HISS run on Fe3Si4 (C2/m) finished: calculated band gap = 0.0 eV
r2SCAN run on Zr3In (I4/mmm), substitutional Hf impurity at the Zr site (HfZr) (site 1 of 2), 1 in 27 finished: density of states within about 0.4 eV of the Fermi level = 0.873 states/eV per atom
PBEsol run on Zr2TiMoC4 (R3m), neutral C interstitial (C_{i}), 32-atom cell finished: density of states within about 0.4 eV of the Fermi level = 0.264 states/eV per atom
LDA run on HgZn7S8 (Cm) finished: calculated widest gap near the Fermi level = 1.232 eV, calculated gap between filled and empty levels = 1.232 eV
r2SCAN run on Sc2AsSe (R-3m) finished: calculated band gap = 0.0 eV
HSE06 run on Zn2HgIn3P3S3 (Cm) finished: volume = 24 Å³/atom
PBEsol run on MoRu4Co (P-6m2) finished: transverse speed of sound in a polycrystal = 3.682 km/s, elastic Debye temperature = 516.4 K
MEAM (force field) run on FeCo4Ni (P3m1), (11-20) surface plane, 4.9 Å film finished: surface energy = 2.1 J/m2
r²SCAN-L run on AuAg2 (Fddd) finished: density of states within about 0.4 eV of the Fermi level = 0.281 states/eV per atom
LDA run on Li2YLuS4 (I-4m2) finished: formation energy = -2.0 eV/atom
MACE-MPA-0 (machine-learned potential) run on ScIn3GaN5 (Imm2), (100) surface plane, 6.9 Å film (remark: doubtful: the cells may differ in a second way, such as a distortion that only some of them made, so their differences needn't come from the stated change) finished: surface energy = 1.2 J/m2
PBEsol run on Pt5PdCu6 (P2/m) finished: elastic Debye temperature = 297.8 K
HSE06 run on Cd3Zn4Te7 (P1), Sb substituting for Te (site 3 of 7), 1 in 14 finished: calculated widest gap near the Fermi level = 1.409 eV, calculated gap between filled and empty levels = 0.000 eV
EAM (force field) run on Pd2PtNi5 (Cmmm) finished: bulk modulus = 180 GPa
r2SCAN run on TiNi2Si2 (P4/nmm), (100) surface, 5.4 Å film finished: mean distance to the nearest neighbour = 2.296 Å, distance between the film's outermost nuclei = 4.256 Å, shortest distance between two atoms = 2.160 Å
PBEsol run on Ba3Al2Ge4 (C2/m) (remark: without LO-TO splitting) finished: highest zone-center phonon frequency = 300 cm-1
PBEsol run on URh2Ge2 (P4/nmm), (100) surface plane, 4.1 Å film (remark: not the ground state) finished: work function = 3.7 eV
HISS run on ordered Ba0.5Sr1.5Zn (P4mm), (110) surface plane, 11.1 Å film (remark: doubtful: it includes the strain energy of another functional's geometry) finished: surface energy = 0.4 J/m2
HSE06 run on MgAgCl3 (P-31m), (10-10) surface plane, 17.0 Å film finished: calculated band gap = 4.6 eV
HSE06 run on Na4TlI5 (Immm), (001) surface plane, 11.5 Å film finished: electron affinity = 1.9 eV
r2SCAN run on Ba4Mg3 (I4/mmm), (101) surface plane, 4.2 Å film (remark: doubtful: it includes the strain energy of another functional's geometry) finished: surface energy = 0.5 J/m2
mBEEF run on Ti2Te (I4/mmm), (100) surface, 8.7 Å film (remark: doubtful: it includes the strain energy of another functional's geometry) finished: surface energy = 1.4 J/m2
HISS+SOC run on ZrOTe (P4/nmm), 2D form, 1 layer finished: calculated smallest direct gap = 1.685 eV, hole mass (harmonic mean over directions) = 0.261 m_e
HSEsol run on Ir2Pt, (010) film, about 12 Å thick, with Cu for the outermost Ir finished: calculated band gap = 0.0 eV
MACE-MPA-0 (machine-learned potential) run on Ba2UCoO6 (Fm-3m) finished: shear modulus (Hill average) = 18.84 GPa, Young's modulus (Hill average) = 53.09 GPa, elastic constant C11 = 102.6 GPa, elastic constant C12 = 95.00 GPa, elastic constant C44 = 46.20 GPa, Poisson's ratio (Hill average) = 0.409
HSE06 run on ZrTiV2N4 (R-3m), substitutional P impurity at the N site (P_{N}) (next to 3 Ti and 3 Zr), 4.17% P (remark: doubtful: the cell isn't fully relaxed) finished: density of states within about 0.4 eV of the Fermi level = 0.264 states/eV per atom
OFR2 run on RuPb2 (I4/mcm) finished: formation energy = 0.2 eV/atom
r2SCAN run on HfCoSi3 (Cmmm) finished: formation energy = -0.6 eV/atom
r2SCAN run on Cd2Zn2Se3Te (C2) finished: calculated widest gap near the Fermi level = 1.271 eV, calculated gap between filled and empty levels = 1.271 eV
HSE06 run on Rb2CaZn2S4 (C2/m), (010) surface plane, 7.9 Å film finished: mean distance to the nearest neighbour = 2.522 Å, distance between the film's outermost nuclei = 6.322 Å, shortest distance between two atoms = 2.150 Å
PBEsol run on GdTe2 (gadolinium ditelluride) (P4/nmm) finished: volume = 28 Å³/atom
vdW-DF-cx run on HfTi3As2P2 (P3m1) finished: density of states within about 0.4 eV of the Fermi level = 0.384 states/eV per atom